{"formula": "N-Ga2Al dangling bond near the polar Al0.25Ga0.75N/SiO2 interfaces", "case": "0.8 Å into the Al0.25Ga0.75N from interface 2, the N face, (000-1), of Al0.25Ga0.75N against SiO2, total charge 0, reaction: N• + H2 → N-H + H", "xc": "r2SCAN+rVV10", "remark": "one path at one site in one model; the top is that of the reactants' approach, before the bond breaks; not checked against measurements", "energy of the transition state relative to the neutral dangling bond alone and H2 in the gas [eV]": 0.45}